Simulation summary

Calculations on the band of the Si-O stretch of OH bonded to Si (mixed with the motion of the slab's own bonds; 2 modes per cell) at the reacting site before the step O-HfI3* + H → O-HfI2* + HI (earlier: HfI4 binds at O-H and loses I as HI) on hydroxylated (101) face of α-cristobalite SiO₂ with 4.9 OH nm⁻² present as single silanols (slab model with a cell area of 1.6 nm²) with PBEsol (remark: not checked against measurements; rough, from few k-points) yield an infrared intensity (per cell, summed over both in-plane directions) of 72 km/mol.